Simulation summary

RbAuI2 (I4/mcm, No. 140) | r2SCAN+rVV10 | formation energy: -0.86 eV/atom
Rb2LiGaF6 (Fm-3m, No. 225) | r2SCAN+rVV10 | formation energy: -3.14 eV/atom
TlNpO3 (P4/mbm) | r2SCAN | theoretical least direct gap: 0.84 eV
K5Th2F13 (C2/m, No. 12) | r2SCAN | density: 3.90 g/cm³ | energy above competing phases: 65 meV/atom | cohesive energy: 5.11 eV/atom
Nb4TcRu3 (Im-3m) | PBE | magnetic moment: 0.00 μB/atom
Na2AuSb (Cmcm) | PBE | theoretical least direct gap: 0.35 eV
Os3Ga2B2 (Cmmm) | PBE | formation energy: 0.15 eV/atom
LuOs2In (Fm-3m) | r2SCAN | formation energy: 0.17 eV/atom